## Au6K4S5 (P-62c, No. 190)
AMSET (on HSE06's bands) results
mobility of electrons in the photodiode: 52.3 cm²/(V s)
mobility of holes in the photodiode: 1.6 cm²/(V s)

## BiP2Se6Tl (P2_1/c, No. 14), wavelength: 355, thickness: 2000, diameter: 50, bias: 3, gap: HSE06, bands: semilocal
AMSET (on r2SCAN's bands) results
mobility of electrons in the photodiode: 4.1 cm²/(V s)
mobility of holes in the photodiode: 7.5 cm²/(V s)

## tetragonal TlInTe2 (I4/mcm)
AMSET (on r2SCAN's bands) results
mobility of electrons in the photodiode: 94.7 cm²/(V s)
mobility of holes in the photodiode: 28.2 cm²/(V s)